When the reaction O-H* + Si(OH)(OtBu)3 → O-Si(OH)(OtBu)2* + tBuOH (Si(OH)(OtBu)3 = tris(tert-butoxy)(hydroxy)silane) on non-crystalline SiO2 with 4.1 surface OH groups per square nanometer (1.45 nm² periodic slab, gas held at 10 Pa) is calculated with transition-state theory on rev-vdW-DF2//r²SCAN+rVV10 (remark: this method missed its lab check on sticking probabilities; one patch of a glass that a learned potential made; the slab has a lower form; with estimated vibrations), the log10 of the net rate per site in s⁻¹, ignoring competing reactions (150 °C) is -5.1, the log10 of the net rate per site in s⁻¹, ignoring competing reactions (250 °C) is -4.4, the log10 of the net rate per site in s⁻¹, ignoring competing reactions (350 °C) is -4.4 and the log10 of the net rate per site in s⁻¹, ignoring competing reactions (450 °C) is -4.4.